Calculated properties

the gas-phase ion-pair formation e⁻ + TiClI → TiI⁺ + Cl⁻ + e⁻ by PBE0-D3(BJ)//ωB97X-D3(BJ) (remark: not checked against measurements) -> thermochemical threshold energy at 0 K 8.27 eV
Si substituting for Al at the coincidence interface of Al3Sc(111) with two sheets of graphene, one solute atom per 0.87 nm², matched at 3:16 surface cells, rotated by 30°, graphene strained by 1.8% and 1.8% by r²SCAN+rVV10 (remark: not checked against measurements; an idealized interface, with no sites tried inside the graphene) -> segregation energy from a substitutional site in bulk Al3Sc (negative if bound) (most stable site) -0.55 eV
α-cristobalite SiO2(101) with 4.9 single silanols per nm², band of the rock of CH3 bonded to O (2 modes per cell) at the reacting site after the step O-H* + Hf(MeCp)2Me(OMe) → O-Hf(MeCp)2(OMe)* + CH4, 1.6 nm² cell by r²SCAN+rVV10 (remark: such values missed their lab check in r2SCAN+rVV10; the product may have lower forms) -> harmonic wavenumber (intensity-weighted mean) 1187 cm-1, harmonic wavenumber with D in place of H 918 cm-1
InGaZnO4 with an amorphous structure, O atom (bonded to 3 In and 1 Zn; 3.75 Å from the defect) at interstitial H (charge -1; as a hydroxyl; nearest metals Zn at 2.5 Å, Ga at 2.7 Å, Zn at 2.7 Å, In at 2.8 Å and Zn at 2.8 Å) by DFT-r2SCAN (remark: such values missed their lab check; a learned potential made the glass; metals trap two of the electrons, and in HSE06 such forms are almost never as stable as charge +1; includes a lasting rearrangement of the glass; the sign means little, as η is near 1) -> quadrupole coupling C_Q of ¹⁷O -3.92 MHz, field-gradient asymmetry η 0.93
the gas-phase dissociative ionization e⁻ + ZnH(SMe) → Zn(SMe) + H⁺ + 2 e⁻ by B2GP-PLYP-D3(BJ)//ωB97X-D3(BJ) (remark: not checked against measurements) -> thermochemical threshold energy at 0 K 16.78 eV
polar orthorhombic HfO2 (space group 29) with a cation-site Ti fraction of 6.25%, (111) film at -1% biaxial strain, one quasi-random Hf30Ti2O64 cell, single domain, axis 1 the long one and 3 along the polarization as counted from fluorite by DFT (LDA) (remark: not checked against measurements) -> piezoelectric constant d33,f of a clamped film (along its normal) -1.29 pm/V
fluorinated β-Ga2O3(010) with 11.6 F/nm², ligand transfer F* + Ga(CH3)3 → CH3* + GaF(CH3)2, which hands CH3 to a top Ga atom (originally bonded to 3 F and 2 O), 1.37 nm² cell by ωB97M-V//r²SCAN+rVV10 (remark: r2SCAN+rVV10 missed its lab check on barriers; no saddle was found; the barrier from the intact adsorbed state is unknown; the product has a lower form; the surface is metastable, as it has a lower form) -> overall barrier (largest rise from any state to a later one, desorption included) 2.90 eV
hydrogenated amorphous silicon-carbon alloy (a-SiC:H) with 42 at.% H (model composition Si40C44H60), one triplet O2 molecule, at one cell's bottleneck, in a ring of 9 Si and 9 C atoms, centred 1.66 Å from the nearest atom of the undisturbed glass, closest contact O to H 1.87 Å, at the transition state by r²SCAN+rVV10 (remark: the glass is a bond-switching model; the search can miss sites where the gas takes an electron or reacts) -> Bader charge of the molecule -0.26 e, share of the free molecule's spin that stays on it 0.86, bond length in the molecule 1.251 Å, largest displacement of an atom of the glass 0.47 Å, strain energy of the glass 0.49 eV
decomposition of the AlF adsorbate to Al and F adatoms on ruthenium (0001) by optB88-vdW//rev-vdW-DF2 (remark: this method puts whole depositions too far uphill) -> reaction energy (each species adsorbed separately) 1.65 eV
gas-phase dissociative ionization e⁻ + SiMe(OH)2 → SiMe(OH) + OH⁺ + 2 e⁻ by PBE0-D3(BJ)//ωB97X-D3(BJ) (remark: not checked against measurements) -> thermochemical threshold energy at 0 K 16.92 eV
gas-phase reaction SiH3(NEtMe) → SiH4 + MeN=CHMe by CCSD(T)//PBE0-D3(BJ) (remark: not checked against measurements) -> reaction enthalpy at 298 K 112.9 kJ/mol
the gas-phase dissociation GeCl(OEt) → Ge(OEt) + Cl by ωB97M-V//ωB97X-D3(BJ) (remark: not checked against measurements) -> bond dissociation energy at 0 K 4.32 eV
gaseous Al(iPr)2, name: diisopropylaluminium by ωB97X-D3(BJ) -> Hirshfeld charge on the Al atom 0.35 e, Hirshfeld charge on each isopropyl ligand -0.18 e, Hirshfeld spin population on the Al atom 0.75, Hirshfeld spin population on each isopropyl ligand 0.13
an isolated pair of neutral Cu and Ag atoms, lowest electronic state found, spin-unrestricted by scalar-relativistic MP2 (remark: unlike r2SCAN's) -> net number of unpaired spins (1 Å apart) 0.00
Ni–NH3 bond cleavage in gas-phase Ni(NH3) by B2GP-PLYP-D3(BJ)//ωB97X-D3(BJ) (remark: not checked against measurements; a ground state's spin is unsure) -> bond dissociation energy at 0 K 0.66 eV
zinc-blende InP (F-43m), Y on In's site, neutral, 1e20 defects/cm³, 300 K, relaxation-time approximation by r²SCAN + T-matrix and Boltzmann transport (remark: this method missed its lab check) -> phonon frequency (below which 50% of the heat is carried) 1.3 THz, phonon mean free path (below which 50% of the heat is carried) 200 nm
Cu (Fm-3m, No. 225), vacancy-trapped helium, He next to 12 Cu by RPBE on rescaled r²SCAN geometries (remark: not checked against measurements) -> binding energy of interstitial He to the vacancy (positive if they attract, without zero-point energy) 2.45 eV, binding energy of interstitial He to the vacancy (positive if they attract, with zero-point energy from r2SCAN) 2.46 eV
the gas-phase ion-pair formation e⁻ + Cu(acac) → Cu⁺ + acac⁻ + e⁻, acac: acetylacetonato by PBE0-D3(BJ)//ωB97X-D3(BJ) (remark: not checked against measurements) -> thermochemical threshold energy at 0 K 8.54 eV
nitrided SiO2/Si(110), O atom (bonded to 2 Si at 1.62 Å with an angle of 152°; 5.4 Å into the amorphous SiO2 from the interface) in a stack by r²SCAN ΔSCF on HSE06 geometries (remark: atoms' shifts narrowly missed their lab check; one small model of the interface) -> core-level O 1s binding-energy shift (relative to the mean line inside the amorphous SiO2) 0.01 eV
2×1-reconstructed clean Ge(001) surface at −1.5% biaxial in-plane strain, reaction SiH4(g) → SiH3* + H* (dissociative adsorption) at the two atoms of one dimer (bare Ge and bare Ge), 2.48 nm² cell by r²SCAN+rVV10 -> length of the new Si-Ge bond in the product 2.38 Å, length of the new H-Ge bond in the product 1.54 Å
cuprite (Cu2O), Mn substitutional on Cu (Mn_{Cu}), in the growth that favours it most, with chemical potentials relative to the elements of -3.22 eV for Mn and 0 eV for Cu by r²SCAN with HSE06 band edges (remark: not checked against measurements) -> formation energy with Fermi level at valence band top (charge +1) 1.20 eV, formation energy with Fermi level at valence band top (charge 0) 2.61 eV, formation energy with Fermi level in mid gap 2.22 eV
CH3CHCH3(ads) on TiN(100) with N/Ti termination by rev-vdW-DF2 -> shortest bond from adsorbate C to surface Ti 2.23 Å, C-C bond length within the adsorbate 1.53 Å
gas-phase ion-pair formation e⁻ + Ta(OMe)3 → Ta(OMe)2⁺ + OCH3⁻ + e⁻ by PBE0-D3(BJ)//ωB97X-D3(BJ) (remark: not checked against measurements; a ground state's spin is unsure) -> thermochemical threshold energy at 0 K 9.72 eV
β-Si3N4, C-O pair (C_{N}–O_{i}), charge 0, spin 1/2, on the N site with 3 Si at a mean 1.74 Å, about Cs symmetry, nucleus: C with 1 O at 1.37 Å and 3 Si at 1.85 to 1.89 Å, part of the defect, 1.37 Å from the atom with the most spin by PBEsol on HSE06 geometries -> isotropic ¹³C hyperfine coupling a -12.3 MHz, axial ¹³C hyperfine coupling b (A∥ = a + 2b) 14.8 MHz, net spin on the atom (in its Voronoi cell) 0.152 electrons
clean Mo(110) surface, one impact of a neutral 15 eV Ar atom, incident along the normal, aimed at a point 0.1 Å from the highest Mo atom, on a line that passes 0.10 Å from Mo at the top and 1.47 Å from Mo 2.1 Å below the top, slab at 0 K by r²SCAN molecular dynamics (remark: not checked against measurements; one trajectory, not a mean) -> kinetic energy of the reflected Ar 4.43 eV, share of its energy that the reflected Ar keeps 29.6 %, exit angle of the reflected Ar (from the normal) 8 degrees, scattering angle of the reflected Ar (from its incident direction) 172 degrees
amorphous indium gallium zinc oxide with an atomic ratio of In:Ga:Zn = 4:1:1, In atom (neighbours O at 2.06, 2.11, 2.13, 2.23 and 2.25 Å; nearest metal In at 3.11 Å; 4.75 Å from the defect) at an O vacancy (charge +1; the missing O was bonded to 2 In and 1 Ga; nearest metals In at 1.5 Å, Ga at 2.6 Å, In at 2.7 Å, Zn at 3.2 Å and In at 4.7 Å) by DFT-r2SCAN (remark: not checked against measurements; a learned potential made the glass; this method's Ga and In couplings were 30 to 70% too small in two measured radicals; the isotropic part lacks core polarization; this form is never the stable one in HSE06) -> isotropic ¹¹⁵In hyperfine coupling 43.9 MHz, principal ¹¹⁵In hyperfine value (smallest in size) 42.4 MHz, principal ¹¹⁵In hyperfine value (middle in size) 42.8 MHz, principal ¹¹⁵In hyperfine value (largest in size) 46.4 MHz
tetragonal (P42/nmc) HfO2 with Zr on 75% of the cation sites, the dopants occupying adjacent cation planes in turn, normal to the c axis of the polar phase, stress-free, Zr24Hf8O64 cell by DFT (LDA) (remark: not checked against measurements) -> mean optical permittivity 5.50
gaseous SiHEt2, name: diethylhydridosilicon by ωB97M-V without VV10//ωB97X-D3(BJ) (remark: not checked against measurements) -> mean static electronic polarizability 12.5 Å³
gaseous Co2(CO)8, name: dicobalt octacarbonyl by r²SCAN-D4//ωB97X-D3(BJ) (remark: not checked against measurements; the double hybrid and the other functionals disagree) -> adiabatic ionization energy (the cation is rearranged) 7.91 eV, vertical electron affinity 1.54 eV, adiabatic electron affinity (the anion is rearranged) 2.42 eV
hydrogenated amorphous carbon with 36 atomic percent hydrogen (simulated as C96H54), one CO2 molecule, at one cell's bottleneck, in a ring of 17 C atoms, centred 1.46 Å from the nearest atom of the undisturbed glass, closest contact O to H 1.98 Å, at the transition state by r²SCAN+rVV10 (remark: the glass is a bond-switching model; for the intact gas, which may also react with the glass) -> harmonic wavenumber of the guest with the glass held still (7th highest mode) 220 cm-1, harmonic wavenumber of the guest with the glass held still (8th highest mode) 200 cm-1
ZnS (F-43m, No. 216), 90° partial dislocation of Shockley type, Burgers vector 1/6⟨112⟩, line along ⟨110⟩, glide plane (111), lowest core structure found, dipole array with cores 18 Å apart by DFT-r2SCAN (remark: the same calculation in HSE06 missed its lab check) -> highest filled level above the bulk valence band (over both cores, with a bulk gap of 2.71 eV) 1.61 eV, lowest empty level above the bulk valence band (over both cores, with a bulk gap of 2.71 eV) 2.13 eV
electron-induced heterolytic cleavage InCl3 → InCl2⁺ + Cl⁻ in the gas phase by CCSD(T)//ωB97X-D3(BJ) (remark: not checked against measurements) -> thermochemical threshold energy at 0 K 8.27 eV